formula & space group & theory & result \\
\hline
CeRu4Si4 & I4/mmm & r²SCAN & theoretical density 8.15 g/cm^3; energy relative to competing phases -8 meV/atom; cohesive energy per atom 6.14 eV/atom; DOS at the Fermi level 0.49 per eV per atom \\
Bi1 F4 Tl1 & P4/mmm & r²SCAN & V/N 17.6 A^3/atom \\
Br6 Cu1 Rb2 Rh1 & C2/m & r2SCAN+rVV10 & E$_{form}$ -1.08 eV/atom \\
Cd3PI3 & Pm & HSE06 & computed smallest valence-to-conduction band separation at the same k-point 2.31 eV \\